At the PBE0-D3(BJ)//ωB97X-D3(BJ) level, the gas-phase DEA reaction NbBr₂ + e⁻ → NbBr + Br⁻ (remark: not checked against measurements) shows a thermochemical reaction threshold ΔE(0 K) of 1.03 eV.
According to B2GP-PLYP-D3(BJ)//ωB97X-D3(BJ), the gas-phase dissociative ionization e⁻ + FeCpH(CO) → FeCp(CO)⁺ + H + 2 e⁻ (remark: not checked against measurements; a ground state's spin is unsure) has a thermochemical reaction threshold ΔE(0 K) of 9.46 eV.
According to B2GP-PLYP-D3(BJ)//ωB97X-D3(BJ), the gas-phase dissociative electron attachment e⁻ + C5F12 → n-C3F7 + C2F5⁻ (parent molecule: perfluoropentane) (remark: not checked against measurements) has a thermochemical reaction threshold ΔE(0 K) of 1.72 eV.
According to CCSD(T)//ωB97X-D3(BJ), the gas-phase dissociative electron attachment e⁻ + SbMe2(iPr) → SbMe(iPr) + CH3⁻ (remark: not checked against measurements) has a thermochemical reaction threshold ΔE(0 K) of 2.47 eV.
According to r2SCAN-D4//ωB97X-D3(BJ), the gas-phase dissociative electron attachment e⁻ + La(OH)3 → La(OH)2 + OH⁻ (remark: not checked against measurements) has a thermochemical reaction threshold ΔE(0 K) of 3.41 eV.
At the r2SCAN-D4//ωB97X-D3(BJ) level, the gas-phase dissociative ionization e⁻ + Si(CF3)Cl → SiCl + CF3⁺ + 2 e⁻ (remark: not checked against measurements) shows a thermochemical reaction threshold ΔE(0 K) of 11.80 eV.
At the CCSD(T)//ωB97X-D3(BJ) level, the PtCl₂ + Cl⁺ + 2e⁻ channel in the electron ionization of gas-phase PtCl₃ (remark: not checked against measurements) shows a thermochemical reaction threshold ΔE(0 K) of 14.70 eV.
At the ωB97M-V//ωB97X-D3(BJ) level, the reaction MoClI(g) + e⁻ → MoI⁺(g) + Cl(g) + 2e⁻ (remark: not checked against measurements) shows a thermochemical reaction threshold ΔE(0 K) of 11.69 eV.
According to ωB97M-V//ωB97X-D3(BJ), the gas-phase ion-pair process e⁻ + Zn(SiH₃)₂ → Zn(SiH₃)⁺ + SiH₃⁻ + e⁻ (remark: not checked against measurements) has a thermochemical reaction threshold ΔE(0 K) of 8.23 eV.
According to B2GP-PLYP-D3(BJ)//ωB97X-D3(BJ), the gas-phase dissociative electron attachment e⁻ + MoCl(NMe2) → Mo(NMe2) + Cl⁻ (remark: not checked against measurements) has a thermochemical reaction threshold ΔE(0 K) of 1.15 eV.
According to PBE0-D3(BJ)//ωB97X-D3(BJ), the gas-phase dissociative electron attachment e⁻ + LaH(vinyl)2 → La(vinyl)2 + H⁻ (remark: not checked against measurements) has a thermochemical reaction threshold ΔE(0 K) of 2.26 eV.
At the r2SCAN-D4//ωB97X-D3(BJ) level, the gas-phase ion-pair formation e⁻ + WSF → WS⁺ + F⁻ + e⁻ (remark: not checked against measurements) shows a thermochemical reaction threshold ΔE(0 K) of 10.34 eV.
According to CCSD(T)//ωB97X-D3(BJ), the gas-phase DEA reaction MoO₂S + e⁻ → MoO₂ + S⁻ (remark: not checked against measurements; some of this molecule's thresholds have a large triples correction) has a thermochemical reaction threshold ΔE(0 K) of 2.24 eV.
At the r2SCAN-D4//ωB97X-D3(BJ) level, the gas-phase dissociative ionization e⁻ + SiMe3(OMe) → SiMe2(OMe) + CH3⁺ + 2 e⁻ (remark: not checked against measurements) shows a thermochemical reaction threshold ΔE(0 K) of 13.81 eV.
According to PBE0-D3(BJ)//ωB97X-D3(BJ), the Zr(OH)₂ + Cl⁺ + 2e⁻ channel in the electron ionization of gas-phase ZrCl(OH)₂ (remark: not checked against measurements; a ground state's spin is unsure) has a thermochemical reaction threshold ΔE(0 K) of 18.38 eV.
According to PBE0-D3(BJ)//ωB97X-D3(BJ), the gas-phase dissociative ionization e⁻ + CH2FCN → CH2F + CN⁺ + 2 e⁻ (parent molecule: fluoroacetonitrile) has a thermochemical reaction threshold ΔE(0 K) of 18.96 eV.
According to B2GP-PLYP-D3(BJ)//ωB97X-D3(BJ), dissociative electron ionisation of isolated Ir(NH₂) (products: Ir⁺, NH₂, 2 e⁻) (remark: not checked against measurements; a ground state's spin is unsure) has a thermochemical reaction threshold ΔE(0 K) of 11.92 eV.
At the B2GP-PLYP-D3(BJ)//ωB97X-D3(BJ) level, the gas-phase dissociative ionization e⁻ + MoCl3(PMe3)2 → MoCl3(PMe3) + PMe3⁺ + 2 e⁻ (remark: not checked against measurements; a ground state's spin is unsure) shows a thermochemical reaction threshold ΔE(0 K) of 9.33 eV.
At the ωB97M-V//ωB97X-D3(BJ) level, the gas-phase ion-pair formation e⁻ + Pd(allyl)2 → Pd(allyl)⁺ + allyl⁻ + e⁻ (remark: not checked against measurements) shows a thermochemical reaction threshold ΔE(0 K) of 8.71 eV.
At the B2GP-PLYP-D3(BJ)//ωB97X-D3(BJ) level, the gas-phase ion-pair formation e⁻ + PMe2(SMe) → PMe(SMe)⁺ + CH3⁻ + e⁻ (remark: not checked against measurements) shows a thermochemical reaction threshold ΔE(0 K) of 9.92 eV.
At the r2SCAN-D4//ωB97X-D3(BJ) level, the reaction VO₂Br(g) + e⁻ → VOBr⁺(g) + O(g) + 2e⁻ (remark: not checked against measurements) shows a thermochemical reaction threshold ΔE(0 K) of 14.30 eV.
At the PBE0-D3(BJ)//ωB97X-D3(BJ) level, the gas-phase dissociative ionization e⁻ + S(OH)(OEt) → S(OH) + OEt⁺ (rearranged) + 2 e⁻ (remark: not checked against measurements) shows a thermochemical reaction threshold ΔE(0 K) of 8.98 eV.
At the PBE0-D3(BJ)//ωB97X-D3(BJ) level, the dipolar dissociation (DD) channel e⁻ + HfO(OH) → O⁻ + [Hf(OH)]⁺ + e⁻ (gas phase) (remark: not checked against measurements) shows a thermochemical reaction threshold ΔE(0 K) of 12.45 eV.
According to PBE0-D3(BJ)//ωB97X-D3(BJ), the gas-phase dissociative ionization e⁻ + RhCp(C2H4)2 → RhCp(C2H4)⁺ + C2H4 + 2 e⁻ (remark: not checked against measurements) has a thermochemical reaction threshold ΔE(0 K) of 8.30 eV.
At the CCSD(T)//ωB97X-D3(BJ) level, gas-phase dissociative attachment (e + Al(PH₃) → PH₃ + Al⁻) (remark: not checked against measurements) shows a thermochemical reaction threshold ΔE(0 K) of -0.17 eV.
According to r2SCAN-D4//ωB97X-D3(BJ), the MoSCl₂ + Cl⁺ + 2e⁻ channel in the electron ionization of gas-phase MoSCl₃ (remark: not checked against measurements) has a thermochemical reaction threshold ΔE(0 K) of 16.62 eV.
At the ωB97M-V//ωB97X-D3(BJ) level, the gas-phase ion-pair formation e⁻ + Zr(OiPr)4 → Zr(OiPr)3⁺ + OiPr⁻ + e⁻ (remark: not checked against measurements) shows a thermochemical reaction threshold ΔE(0 K) of 8.84 eV.
At the PBE0-D3(BJ)//ωB97X-D3(BJ) level, the gas-phase dissociative ionization e⁻ + TaF4(OiPr) → TaF4 + OiPr⁺ (rearranged) + 2 e⁻ (remark: not checked against measurements) shows a thermochemical reaction threshold ΔE(0 K) of 10.25 eV.
At the B2GP-PLYP-D3(BJ)//ωB97X-D3(BJ) level, the gas-phase dissociative ionization e⁻ + InCp → In⁺ + Cp + 2 e⁻ (remark: not checked against measurements) shows a thermochemical reaction threshold ΔE(0 K) of 9.07 eV.
At the ωB97M-V//ωB97X-D3(BJ) level, the gas-phase dissociative electron attachment e⁻ + SiH2I → SiHI + H⁻ (remark: not checked against measurements) shows a thermochemical reaction threshold ΔE(0 K) of 1.63 eV.
At the B2GP-PLYP-D3(BJ)//ωB97X-D3(BJ) level, the WO₂ + S⁺ + 2e⁻ channel in the electron ionization of gas-phase WO₂S (remark: not checked against measurements) shows a thermochemical reaction threshold ΔE(0 K) of 14.91 eV.
At the B2GP-PLYP-D3(BJ)//ωB97X-D3(BJ) level, the gas-phase dissociative electron attachment e⁻ + P(NMe2)3 → P(NMe2)2 + NMe2⁻ (remark: not checked against measurements) shows a thermochemical reaction threshold ΔE(0 K) of 2.45 eV.